Simulation summary

DFT-HSE06 gives gallium substituting for germanium (Ga_Ge) in V4GeSe8 (space group F-43m, No. 216) (1/4 substitution) (remark: doubtful) a net spin magnetic moment per cell of 30.75 Bohr magnetons.

MACE-MPA-0 (machine-learned potential) predicts that Ga2AlN2As (space group Imm2, No. 44) (remark: doubtful: it relaxed to a cell whose proportions differ from the given one's by over 8%) has a softest optical mode frequency at q = 0 (negative if unstable) of 97.12 cm⁻¹.

SG4 predicts that a neutral In vacancy (next to 1 N and 3 P) in In4Al2N3P3 (space group Cm) (36-atom cell) has a density of electronic states g(E) within roughly 0.4 eV on either side of the Fermi level of 0.126 states/eV per atom.

DFT-r2SCAN gives a neutral vacancy on the tungsten sublattice (V_W) (next to 2 Ta and 6 W) in TaW8 (space group I4/mmm, No. 139) (Ta-rich environment, 27 atoms per supercell) (remark: doubtful) a formation energy of 3.94 eV.

HSE12 gives a neutral Mo-on-Al antisite (site 4 of 4) in NbMoAg2Al4 (space group Pmm2) (32-atom cell) a density of electronic states g(E) within roughly 0.4 eV on either side of the Fermi level of 0.446 states/eV per atom.

r²SCAN+D4 gives neutral antisite nitrogen on the indium sublattice (N_In) (site 1 of 6) in In6NP5 (space group P3m1, No. 156) (relative to the pure elements, supercell of 36 atoms) a formation energy of 4.43 eV.

DFT-r2SCAN predicts that Nb2Co3Cu (space group R-3m, No. 166) has a lattice constant a of 4.794 Å and a unit-cell edge length c of 11.46 Å.

SevenNet-l3i5 (machine-learned potential) predicts that YScAgCu (space group F-43m, No. 216) (remark: without LO-TO splitting) has a top zone-centre optical mode of 181 cm⁻¹.

DFT-HSE06 predicts that BeCd4Te5 (space group Imm2) has a calculated widest gap in the density of states around EF of 1.806 eV and a calculated electronic gap between occupied and empty levels of 1.806 eV.

DFT-HSE06 predicts that Zn3Al5 (space group R-3m, No. 166) has a volume per atom of 16.0 Å^3/atom.

r²SCAN50 gives phosphorus substituting for oxygen (P_O) in CaO (space group P6_3/mmc, No. 194) (1/16 substitution) (remark: doubtful) a calculated widest gap in the density of states around EF of 4.437 eV. Experimentally, undoped CaO (Fm-3m) has a band gap of 7.0 eV.

DFT-PBEsol gives a neutral nickel interstitial (Ni_i) in Ba2La2NiTe2O12 (space group R-3, No. 148) (relative to the pure elements, supercell of 38 atoms) a formation energy of 3.11 eV.

DFT-r2SCAN predicts that neutral antisite silver on the magnesium sublattice (Ag_Mg) in MgAgZn2 (space group I-4m2, No. 119) (relative to the pure elements, supercell of 32 atoms) has a formation energy of 0.24 eV.

OFR2 gives TiPt8 (space group I4/mmm, No. 139) (remark: doubtful: it includes the strain energy of another functional's geometry) a formation energy of -0.47 eV/atom.

AM05 predicts that Se substituting for Cl in Cs2AgAuCl2Br4 (space group I4/mmm) (1 in 8) (remark: doubtful: it includes the strain energy of another functional's geometry) has an energy of substitution of 2.19 eV.

r²SCAN+SOC gives lead substituting for ruthenium (Pb_Ru) in Ru2Al3 (space group I4/mmm, No. 139) (1/18 substitution) (remark: doubtful: it includes the strain energy of another functional's geometry) an energy of substitution of 3.74 eV.